Simulation summary

Compound; Symmetry; Case; expt.; Theory; Computed direct gap Eg,dir [eV]
trigonal Cd2ZnS3; P3m1, no. 156; -; -; DFT-PBEsol; 1.144
trigonal GaBPSb; P3m1, no. 156; -3% [0001] uniaxial strain; -; r2SCAN+D3(BJ); 0.916
dolomite CaMgC2O6; R-3, no. 148; -; -; DFT-PBE; 5.473
trigonal ordered Sc0.5Al0.5N; P3m1, no. 156; +2.4% isotropic strain within the (0001) plane; -; DFT-PBEsol; 2.804
antifluorite sodium telluride; -; pressure: 4 GPa; -; DFT-HSE06; 3.335
zinc-blende aluminum arsenide; F-43m, no. 216; -0.5% [001] uniaxial strain; unstrained AlAs (F-43m): smallest direct gap = 3.0 eV (298 K); GW (G0W0 from PBE); 2.954
rhombohedral zinc silicon nitride; R-3m, no. 166; -0.8% isotropic strain within the (0001) plane; -; DFT (LDA); 2.822
AgAlO2; P63/mmc; -; -; DFT-PBEsol; 2.597